DFT results

Q: What does GGA-PBE give for the tetragonal Ga$_3$As$_2$Bi (100) surface [I$\bar{4}$m2] (6.3 Å thick film)?
A: The E$_{surf}$ is 0.4 J/m^2.

Q: What does DFT-LDA give for the orthorhombic ordered NiGe$_{0.5}$Si$_{0.5}$ (010) surface [Pmn2$_1$] (5.3 Å thick film) (remark: doubtful: it includes the strain energy of another functional's geometry)?
A: The E$_{surf}$ is 2.1 J/m^2.

Task: estimate the PET-OMat-S (machine-learned potential) result for the trigonal TaWMoP$_3$ (11$\bar{2}$0) surface [P3m1] (4.8 Å thick film).
Answer: E$_{surf}$ 2.1 J/m^2

Task: estimate the GGA-PBEsol result for the (11-20) surface of LiVO2 [R-3m] (5.5 Å film).
Answer: E$_{surf}$ 1.3 J/m^2

Q: What does GGA-PBE give for the tetragonal CoSn$_2$ (101) surface [I4/mcm] (8.2 Å thick film) (remark: doubtful: it includes the strain energy of another functional's geometry)?
A: The E$_{surf}$ is 0.6 J/m^2.

Task: estimate the PET-MAD-S 1.6 (machine-learned potential) result for the tetragonal ThSb$_2$ (100) surface [P4/nmm] (6.5 Å thick film).
Answer: E$_{surf}$ 1.2 J/m^2

Task: estimate the vdW-DF-cx result for the tetragonal ordered Cd$_{0.2}$Zn$_{0.8}$Se (100) surface [I$\bar{4}$m2] (6.1 Å thick film) (remark: doubtful: it includes the strain energy of another functional's geometry).
Answer: E$_{surf}$ 0.6 J/m^2

Task: estimate the GGA-PBEsol result for the hexagonal MoP (11$\bar{2}$0) surface [P$\bar{6}$m2] (6.4 Å thick film) (remark: doubtful: it includes the strain energy of another functional's geometry).
Answer: E$_{surf}$ 2.7 J/m^2

Q: What does PBE+D4 give for the 2H delafossite CuInO$_2$ (11$\bar{2}$0) surface (8.3 Å thick film) (remark: doubtful: it includes the strain energy of another functional's geometry)?
A: The E$_{surf}$ is 1.1 J/m^2.

Q: What does EAM (force field) give for the (001) surface of Pt3Au [C2/c] (9.1 Å film)?
A: The E$_{surf}$ is 1.1 J/m^2.

Task: estimate the Stillinger-Weber (force field) result for the (110) surface of zinc-blende GaN [F-43m] (7.9 Å film).
Answer: E$_{surf}$ 2.4 J/m^2

Q: What does PET-OMat-S (machine-learned potential) give for the rutile VO$_2$ (001) surface (7.0 Å thick film)?
A: The E$_{surf}$ is 1.5 J/m^2.

Task: estimate the rev-vdW-DF2 result for the β-SbO$_2$ (001) surface (14.3 Å thick film) (remark: doubtful: it includes the strain energy of another functional's geometry).
Answer: E$_{surf}$ 1.7 J/m^2

Q: What does DFT-LDA give for the orthorhombic MnCoSi (100) surface [Pnma] (8.6 Å thick film) (remark: doubtful: it includes the strain energy of another functional's geometry)?
A: The E$_{surf}$ is 2.9 J/m^2.

Task: estimate the WC result for the rhombohedral ordered PbS$_{0.5}$Te$_{0.5}$ (11$\bar{2}$0) surface [R$\bar{3}$m] (8.7 Å thick film) (remark: doubtful: it includes the strain energy of another functional's geometry).
Answer: E$_{surf}$ 0.4 J/m^2

Q: What does DFT-LDA give for the β-RuP$_4$ (001) surface [P$\bar{1}$] (18.5 Å thick film)?
A: The E$_{surf}$ is 1.9 J/m^2.